Calculated properties

compound, symmetry, case, theory, remark, result
Ca3WO6, R-3, "Nb_W center, site 3b at 0 0 0.5, in the growth that favours it most", r²SCAN with HSE06 band edges, -, defect formation energy E^f for a mid-gap Fermi level 0.12 eV
CsCa(CO3)F, P-62m, at 300 K, r2SCAN, -, lattice thermal conductivity 1.9 W m-1 K-1; κL (isotopically pure) 2.0 W m-1 K-1; κL at 100 nm grain size 1.7 W m-1 K-1; heat-capacity-weighted anharmonic phonon linewidth as a percentage of frequency 2.7
Zr2Fe, I4/mcm, -, r2SCAN, -, asymptotic Curie temperature 302 K
orthorhombic LaTaO4, -, "Zr_La center, in the growth that favours it most", r²SCAN with HSE06 band edges, "The perfect crystal gains by a distortion that a defect or a carrier set off in another calculation, so it is probably unstable at 0 K, and these numbers are for the undistorted form", defect formation energy of the +1 charge state for EF at the valence band edge -3.54 eV